Formula	Space group	Case	Functional	Remark	Result
W3MoTe8	P-6m2	electrons	r2SCAN+SOC	The undoped crystal's own electrons and holes change the coefficient by 10 μV/K or more up to 10¹⁸ per cm³ at 600 K and up to 10¹⁹ at 900 K, and the second set's often at heavier doping and lower temperature too. Those values hang on the gap, and on giving electrons and holes the same relaxation time. r2SCAN usually makes a gap too narrow	600 K Seebeck coefficient when doped to 1e+18 carriers per cubic centimeter -643 μV K⁻¹; 600 K Seebeck coefficient when doped to 1e+19 carriers per cubic centimeter -472 μV K⁻¹; 600 K Seebeck coefficient when doped to 1e+20 carriers per cubic centimeter -280 μV K⁻¹; 600 K Seebeck coefficient when doped to 1e+21 carriers per cubic centimeter -118 μV K⁻¹
In3Sc2YSe6	C2/m	hole transport	r2SCAN+SOC	The undoped crystal's own electrons and holes change the coefficient by 10 μV/K or more up to 10¹⁸ per cm³ at 600 K and up to 10¹⁹ at 900 K, and the second set's often at heavier doping and lower temperature too. Those values hang on the gap, and on giving electrons and holes the same relaxation time. r2SCAN usually makes a gap too narrow	600 K Seebeck coefficient when doped to 1e+18 carriers per cubic centimeter 312 μV K⁻¹; 600 K Seebeck coefficient when doped to 1e+19 carriers per cubic centimeter 217 μV K⁻¹; 600 K Seebeck coefficient when doped to 1e+20 carriers per cubic centimeter 76 μV K⁻¹